Computed values

Al<sub>2</sub>O<sub>3</sub> in the amorphous state, reaction Al-O + NH3 → Al-NH2 + H-O of one molecule with one Al-O bond, bond selected as typical, Al–O distance 1.77 Å, first shell of 4 O for the attacked Al and 3 Al for the leaving O, Al–O–Al angles involving the bond 115°, 118° by rev-vdW-DF2 on r2SCAN+rVV10 geometries (remark: barely checked against measurements; a learned potential made the glass; other bonds change too; probably about 0.2 eV too low, to judge by coupled cluster on molecules; the search is unsure in glasses with a metal; the attacked bond doesn't fully break; a higher saddle may lie on the way) → reaction barrier measured from the free molecule and the empty glass 2.57 eV
low-k organosilicate glass (SiCOH) with a 2:3 CH3:Si ratio (Si<sub>27</sub>C<sub>18</sub>O<sub>45</sub>H<sub>54</sub> supercell), reaction Si-O + H2O → Si-OH + H-O of one molecule with one Si-O bond, one scissile bond of 1.61 Å selected for a low-lying transition state, with 4 O around the target Si and 2 Si around the leaving O, whose other bond is at 133° to it by r2SCAN+rVV10 (remark: barely checked against measurements; the glass is a bond-switching model; probably about 0.2 eV too low, to judge by coupled cluster on molecules) → reaction barrier measured from the free molecule and the empty glass 0.89 eV, barrier height from the molecule's lowest-energy configuration adjacent to the bond 1.15 eV
non-crystalline HfO<sub>2</sub> with 6.7 surface OH groups per square nanometer, reaction [C4H9S]* + HfI4 → I* + [C4H9S]HfI3 at a full inhibitor layer of butanethiol (bound by BuSH + OH* → C4H9S* + H2O; 3.3 per nm²), less one molecule per cell,, in-plane cell area 1.19 nm² by ωB97M-V//r2SCAN+rVV10 (remark: not checked against measurements; from a constrained structure, not a true saddle; one patch of a glass that a learned potential made) → apparent activation energy relative to the separated reactants -1.74 eV, ΔE‡ (from the adsorbed state) 0.14 eV
clean (0001) surface of ruthenium, reaction [C3H7O]* + Ru(EtCp)2 → EtCp* + [C3H7O]Ru(EtCp) (Ru(EtCp)2 = bis(ethylcyclopentadienyl)ruthenium) at a full inhibitor layer of isopropanol (bound by iPrOH → C3H7O* + ½ H2; 3.8 per nm²), in-plane cell area 1.57 nm² by r2SCAN+rVV10 (remark: not checked against measurements; from a constrained structure, not a true saddle; the products lie above the transition state; the top may be a constrained point on the way into the layer) → apparent activation energy relative to the separated reactants 1.49 eV
amorphous SiO2 with 4.1 OH per nm², reaction Ru(tmm)(CO)3 → Ru(tmm)(CO)2* + CO (Ru(tmm)(CO)3 = tricarbonyl(trimethylenemethane)ruthenium) at a full inhibitor layer of 2,2,6,6-tetramethyl-3,5-heptanedione (enol) (bound by Hthd + OH* → C11H19O2* + H2O; 1.4 per nm²), 1.45 nm² cell by optB88-vdW//r2SCAN+rVV10 (remark: not checked against measurements; an unconfirmed saddle; one patch of a glass that a learned potential made; the reference layer relaxed to a lower form; the slab has a lower form) → apparent activation energy relative to the separated reactants 1.44 eV, ΔE‡ (from the adsorbed state) 2.19 eV, transition-state destabilization by the inhibitor (positive if raised), inhibited minus uninhibited surface at their respective best sites 0.73 eV
pristine (110) surface of NiAl, reaction [C6H6N]* + HfCl4 → Cl* + [C6H6N]HfCl3 at a full inhibitor layer of aniline (bound by aniline → C6H6N* + ½ H2; 4.3 per nm²), in-plane cell area 0.92 nm² by r2SCAN+rVV10 (remark: not checked against measurements; a lower path may exist; from a constrained structure, not a true saddle) → apparent activation energy relative to the separated reactants 1.49 eV, ΔE‡ (from the adsorbed state) 1.92 eV
OH-covered Cu<sub>2</sub>O(100) (5.6 bridging OH per nm²), a model for native Cu oxide, reaction Ru(PhEt)(Et-chd) → Ru(PhEt)* + Et-chd (Ru(PhEt)(Et-chd) = (1-ethyl-1,4-cyclohexadiene)(ethylbenzene)ruthenium), in-plane cell area 1.43 nm² by HSE06-D3(BJ)//r2SCAN+rVV10 (remark: r2SCAN+rVV10 missed its lab check on barriers; a higher saddle may lie on the way; a lower path may exist) → apparent activation energy relative to the separated reactants 1.17 eV
AlN in the amorphous state, reaction Al-N + NH3 → Al-NH2 + H-N of one molecule with one Al-N bond, a single bond of length 2.06 Å selected for low TS energy, target Al bound to 5 N, departing N bound to 4 Al at 99°, 116° and 137° from the bond by rev-vdW-DF2 on r2SCAN+rVV10 geometries (remark: barely checked against measurements; a learned potential made the glass; other bonds change too; probably about 0.2 eV too low, to judge by coupled cluster on molecules; the search is unsure in glasses with a metal) → reaction barrier measured from the free molecule and the empty glass 0.85 eV
mono-F-terminated Si(111), one F per top-layer Si, etch step (*Si)3SiF + Cl(g) → (*Si)2SiClF + *Si• (Cl• breaking the Si-Si back bond), 1.15 nm² slab cell by rev-vdW-DF2//r2SCAN+rVV10 (remark: r2SCAN+rVV10 missed its lab check on barriers; a barrierless path may exist; its electronic state is in doubt; semilocal DFT tends to lower or remove radicals' barriers; the saddle may be that of another motion; without the halogen atom's spin-orbit coupling) → E<sub>TS</sub> relative to the separated reactants -1.44 eV
pristine (100) surface of TiN, reaction C5H13O2Si* + H2 → C5H14O2Si + H* at a full inhibitor layer of trimethoxy(propyl)silane (bound by Si(nPr)(OMe)3 → SiC5H13O2* + CH3O*; 1.7 per nm²), in-plane cell area 1.78 nm² by r2SCAN+rVV10 (remark: this method missed its lab check on layers' densities and losses; a higher saddle may lie on the way) → apparent activation energy relative to the separated reactants 1.68 eV
clean (110) surface of tungsten, reaction SiH(NMe2)3 → Si(NMe2)3* + H* (SiH(NMe2)3 = tris(dimethylamino)silane) at a full inhibitor layer of butanethiol (bound by BuSH → C4H9* + S* + ½ H2; 2.7 per nm²), in-plane cell area 1.48 nm² by optB88-vdW//r2SCAN+rVV10 (remark: not checked against measurements) → apparent activation energy relative to the separated reactants 0.64 eV, ΔE‡ (from the adsorbed state) 1.73 eV, energy change of reaction from isolated reactants to adsorbed products -0.87 eV
disordered RuO<sub>2</sub> on Ru(0001) with an OH density of 3.8 nm⁻² (ruthenium native-oxide model), reaction Ru(tmm)(CO)3 → Ru(tmm)(CO)2* + CO (Ru(tmm)(CO)3 = tricarbonyl(trimethylenemethane)ruthenium) at a full inhibitor layer of acetic acid (bound by AcOH + OH* → C2H3O2* + H2O; 3.8 per nm²), in-plane cell area 1.57 nm² by optB88-vdW//r2SCAN+rVV10 (remark: not checked against measurements; from a constrained structure, not a true saddle; its electronic state is in doubt; one patch of a glass that a learned potential made; the true top may be higher) → apparent activation energy relative to the separated reactants 0.75 eV, ΔE‡ (from the adsorbed state) 1.77 eV, transition-state destabilization by the inhibitor (positive if raised), inhibited minus uninhibited surface at their respective best sites 0.46 eV
hydrogenated amorphous silicon carbide (a-SiC:H, 42 at.% H, Si<sub>40</sub>C<sub>44</sub>H<sub>60</sub> cell), reaction Si-Si + HF → Si-F + H-Si of one molecule with one Si-Si bond, one typical site, d(Si–Si) = 2.4 Å, attacked Si coordination 1 H + 1 C + 2 Si, leaving Si coordination 3 C + 1 Si, angles to the bond at the leaving atom 89°, 111°, 119° by PBE0-D3(BJ) on r2SCAN+rVV10 geometries (remark: barely checked against measurements; the glass is a bond-switching model; other bonds change too; probably about 0.2 eV too low, to judge by coupled cluster on molecules; the highest of 2 saddles) → reaction barrier measured from the free molecule and the empty glass 1.74 eV, barrier height from the molecule's lowest-energy configuration adjacent to the bond 2.12 eV
bare Cu(111), reaction [C2H5O]* + MoO2Cl2 → Cl* + [C2H5O]MoO2Cl at a full inhibitor layer of ethanol (bound by EtOH → C2H5O* + ½ H2; 4.7 per nm²), 1.48 nm² cell by optB88-vdW//r2SCAN+rVV10 (remark: not checked against measurements; a higher saddle may lie on the way) → apparent activation energy relative to the separated reactants -0.95 eV, ΔE‡ (from the adsorbed state) 0.62 eV
bare Mo(110), reaction Mo(PhEt)2 → C16H19Mo* + H* (by C-H scission; Mo(PhEt)2 = bis(ethylbenzene)molybdenum) at a full inhibitor layer of bis(dimethylamino)dimethylsilane (bound by SiMe2(NMe2)2 → SiC6H17N2* + ½ H2; 2.0 per nm²), less one molecule per cell,, 1.54 nm² cell by r2SCAN+rVV10 (remark: not checked against measurements; a spectator ligand has slipped on or left its metal; a structure isn't fully relaxed) → apparent activation energy relative to the separated reactants -1.85 eV, transition-state destabilization by the inhibitor (positive if raised), inhibited minus uninhibited surface at their respective best sites 1.68 eV, energy change of reaction from isolated reactants to adsorbed products -2.34 eV
a-Si<sub>3</sub>N<sub>4</sub> slab terminated by NH<sub>2</sub> (4.3 nm⁻²) and NH (4.3 nm⁻²), reaction N-H* + Hf(MeCp)2Me(OMe) → N-Hf(MeCp)2Me* + MeOH (Hf(MeCp)2Me(OMe) = methoxo(methyl)bis(methylcyclopentadienyl)hafnium) at a full inhibitor layer of acetylacetone (enol) (bound by Hacac + NH2* → C5H7O2* + NH3; 3.4 per nm²), less one molecule per cell,, in-plane cell area 1.16 nm² by r2SCAN+rVV10 (remark: not checked against measurements; a higher saddle may lie on the way; a spectator ligand has slipped on or left its metal; its edge-sharing tetrahedra may be unusually reactive; one patch of a glass that a learned potential made; the slab has a lower form) → apparent activation energy relative to the separated reactants 2.49 eV, ΔE‡ (from the adsorbed state) 3.41 eV, transition-state destabilization by the inhibitor (positive if raised), inhibited minus uninhibited surface at their respective best sites 2.57 eV
non-crystalline TiO<sub>2</sub> with 4.1 surface OH groups per square nanometer, reaction [C6H5N]H* + Ti(NMe2)4 → [C6H5N]Ti(NMe2)3* + HNMe2 (Ti(NMe2)4 = tetrakis(dimethylamido)titanium) at a full inhibitor layer of aniline (bound by aniline + OH* → C6H6N* + H2O; 2.7 per nm²), in-plane cell area 1.46 nm² by optB88-vdW//r2SCAN+rVV10 (remark: not checked against measurements; one patch of a glass that a learned potential made) → apparent activation energy relative to the separated reactants -0.34 eV, ΔE‡ (from the adsorbed state) 1.20 eV, energy change of reaction from isolated reactants to adsorbed products -1.68 eV, energy of the separated products relative to the separated reactants -1.12 eV
amorphous carbon-doped silicon oxide (SiCOH) with a methyl/Si molar ratio of one third (represented by Si<sub>30</sub>C<sub>10</sub>O<sub>55</sub>H<sub>30</sub>), reaction Si-O + HCl → Si-Cl + H-O of one molecule with one Si-O bond, at a typical Si–O–Si linkage of 132°, breaking bond 1.62 Å, target Si bonded to 4 O, leaving O to 2 Si by PBE0-D3(BJ) on r2SCAN+rVV10 geometries (remark: barely checked against measurements; the glass is a bond-switching model; probably about 0.2 eV too low, to judge by coupled cluster on molecules; the highest of 2 saddles) → reaction barrier measured from the free molecule and the empty glass 1.46 eV, barrier height from the molecule's lowest-energy configuration adjacent to the bond 1.81 eV
HfSiO<sub>4</sub> in the amorphous state, reaction Si-O + H2O → Si-OH + H-O of one molecule with one Si-O bond, attack on Si bonded to 4 O, cleaving one 1.68 Å bond to O that bridges 2 Si at 130°, site chosen for low product energy by rev-vdW-DF2 on r2SCAN+rVV10 geometries (remark: barely checked against measurements; a learned potential made the glass; other bonds change too; probably about 0.2 eV too low, to judge by coupled cluster on molecules; the search is unsure in glasses with a metal) → reaction barrier measured from the free molecule and the empty glass 1.86 eV
PSG with a cation fraction P/(P + Si) of 1/9 (model Si<sub>32</sub>P<sub>4</sub>O<sub>74</sub>), reaction Si-O + H2O → Si-OH + H-O of one molecule with one Si-O bond, one scissile bond of 1.63 Å selected for a low-lying transition state, with 4 O around the target Si and 2 Si around the leaving O, whose other bond is at 126° to it by PBE0-D3(BJ) on r2SCAN+rVV10 geometries (remark: barely checked against measurements; the glass is a bond-switching model; probably about 0.2 eV too low, to judge by coupled cluster on molecules) → reaction barrier measured from the free molecule and the empty glass 0.37 eV, barrier height from the molecule's lowest-energy configuration adjacent to the bond 0.71 eV
bare Co(0001), reaction [C5H14NSi]* + Ru(EtCp)2 → EtCp* + [C5H14NSi]Ru(EtCp)* (Ru(EtCp)2 = bis(ethylcyclopentadienyl)ruthenium) at a full inhibitor layer of (dimethylamino)trimethylsilane (bound by SiMe3(NMe2) → SiC5H14N* + ½ H2; 2.0 per nm²), less one molecule per cell,, 1.47 nm² cell by rev-vdW-DF2//r2SCAN+rVV10 (remark: not checked against measurements; from a constrained structure, not a true saddle) → apparent activation energy relative to the separated reactants 2.92 eV, ΔE‡ (from the adsorbed state) 4.05 eV
Si<sub>28</sub>B<sub>6</sub>P<sub>4</sub>O<sub>75</sub> glass (a borophosphosilicate with Si, B and P in the atomic proportions 14:3:2), reaction B-O + HCl → B-Cl + H-O of one molecule with one B-O bond, for one 1.38 Å bond taken as typical, with O (linking 1 B and 1 P at 142°) displaced from the attacked B (3-fold coordinated by O) by r2SCAN on r2SCAN+rVV10 geometries (remark: barely checked against measurements; the glass is a bond-switching model; probably about 0.2 eV too low, to judge by coupled cluster on molecules) → reaction barrier measured from the free molecule and the empty glass 1.72 eV, barrier height from the molecule's lowest-energy configuration adjacent to the bond 1.64 eV
non-crystalline SiBCN with 8 atom % H (represented by Si<sub>28</sub>B<sub>24</sub>N<sub>54</sub>C<sub>8</sub>H<sub>10</sub>), reaction Si-N + HF → Si-F + H-N of one molecule with one Si-N bond, bond selected as typical, Si–N distance 1.78 Å, first shell of 4 N for the attacked Si and 3 Si for the leaving N, Si–N–Si angles involving the bond 111°, 122° by rev-vdW-DF2 on r2SCAN+rVV10 geometries (remark: barely checked against measurements; the glass is a bond-switching model; this glass's gap and easiest reactions may be those of defects; probably about 0.2 eV too low, to judge by coupled cluster on molecules) → reaction barrier measured from the free molecule and the empty glass 0.96 eV, barrier height from the molecule's lowest-energy configuration adjacent to the bond 1.34 eV
amorphous Ta2O5, reaction Ta-O + H2O → Ta-OH + H-O of one molecule with one Ta-O bond, at one 2.07 Å bond picked as typical, with the attacked Ta bonded to 6 O, and the leaving O to 3 Ta at angles of 106° and 106° to the bond by rev-vdW-DF2 on r2SCAN+rVV10 geometries (remark: barely checked against measurements; a learned potential made the glass; other bonds change too; probably about 0.2 eV too low, to judge by coupled cluster on molecules; the search is unsure in glasses with a metal; the attacked bond doesn't fully break) → reaction barrier measured from the free molecule and the empty glass 1.19 eV, barrier height from the molecule's lowest-energy configuration adjacent to the bond 0.92 eV